Simulation summary

Task: estimate the r2SCAN result for KBaP in F$\bar{4}$3m.
Answer: static dielectric constant κ 9.9

Q: What does r2SCAN+rVV10 give for SnMgSeTe in P63mc?
A: The density is 4.650 g cm⁻³, the avg. NN distance r$_{NN}$ is 2.743 angstrom, the a-axis lattice constant is 4.220 angstrom, the c lattice constant is 16.19 angstrom and the avg. NN distance at the Mg site (3 neighbors) is 2.541 angstrom.

Q: What does HSE06 give for Ca$_2$YS$_3$ in P$\bar{3}$m1 (+3% uniaxial deformation along [0001])?
A: The electronic density of states near the Fermi level (within about 0.2 eV) is 0.197 states/eV per atom, the strain energy is 6.199 meV/atom and the uniaxial tensile stress (negative in compression) is 3.021 GPa.

Q: What does WC give for AuAlS$_2$ in P6$_3$/mmc?
A: The electron effective mass m* is 0.30 m_e.

Task: estimate the r2SCAN result for Li$_2$AgPSe$_3$S in Cm.
Answer: nearest-neighbor distance averaged over S atoms 2.051 angstrom and nearest-neighbor distance averaged over Se atoms 2.222 angstrom

Task: estimate the LDA result for Sc$_3$CPb in Pm$\bar{3}$m.
Answer: volume per atom 17.7 Å³/atom

Q: What does PBEsol give for Zn2Cd2SeTe3 in C2 (remark: doubtful)?
A: The mean high-frequency relative permittivity is 8.882 and the n$_∞$ (orientational average) is 2.980.

Q: What does PET-OMAD-S (machine-learned potential) give for HgIn$_2$Te$_4$ in P$\bar{4}$2m?
A: The formation energy per atom is -0.25 eV per atom.

Task: estimate the MACE-MPA-0+D3(BJ) (machine-learned potential) result for YBiO$_2$I$_2$ in P4mm (remark: without LO-TO splitting).
Answer: top zone-centre optical mode 474 1/cm

Q: What does BLYP give for FeRhNi in I4mm?
A: The electronic density of states near the Fermi level (within about 0.2 eV) is 1.323 states/eV per atom, the average band velocity magnitude at E$_F$ is 2.980 10⁵ m/s, the spin polarisation near the Fermi level is 6.25 % and the largest atomic spin magnetic moment is 2.555 μB.

Q: What does PET-OMat-S (machine-learned potential) give for SnZn$_4$Se$_5$ in Imm2 (-0.5% equibiaxial strain in (001))?
A: The volume per atom is 26.0 Å³/atom.

Q: What does MACE-MPA-0 (machine-learned potential) give for BAl$_4$Sb$_5$ in I$\bar{4}$ (remark: without LO-TO splitting)?
A: The top zone-centre optical mode is 395 1/cm.